Simulation summary

1. amorphous SiO2 at 4.1 OH per nm² with surface O-MoOCl3* formed via O-H* + MoOCl4 → O-MoOCl3* + HCl, H2 adsorbed, simulation cell cross-section 1.45 nm²: transition-state theory on optB88-vdW//r2SCAN+rVV10 (remark: not checked against measurements; one patch of a glass that a learned potential made; the slab has a lower form) log10 of the rate constant of molecular desorption in s⁻¹ (150 °C) 12.0, log10 of the rate constant of molecular desorption in s⁻¹ (250 °C) 11.9, log10 of the rate constant of molecular desorption in s⁻¹ (350 °C) 11.8, log10 of the rate constant of molecular desorption in s⁻¹ (450 °C) 11.7